Crystal & Space group & System & expt. & Theory & Remark & Result \\
\hline
Ni₈CuAu₃ & P-6m2, #187 & - & - & EAM (force field) & - & volume 12.9 A^3/atom \\
MoTlO₄ & Cmmm, #65 & - & - & BEEF-vdW & - & near-Fermi-level density of states (DOS, window half-width ≈ 0.2 eV) 0.173 states/eV per atom; degree of spin polarisation around E_F 48.73 %; maximum site-projected spin moment 0.759 Bohr magnetons \\
W₃S₄Se₂ & P3m1, #156 & - & - & vdW-DF2 & doubtful: it includes the strain energy of another functional's geometry & heat of formation -0.63 eV/atom \\
L10 FePd & P4/mmm & spins 120° spiral & FePd (disordered fcc, Fm-3m): saturation moment per atom = 1.5 μB (298 K, atomically disordered) & LDA & - & net magnetic moment μ 0.00 μB per atom \\